Simulation summary

[r2SCAN] Al2 Ga2 La3 (space group Immm, No. 71): bulk elastic modulus = 53 GPa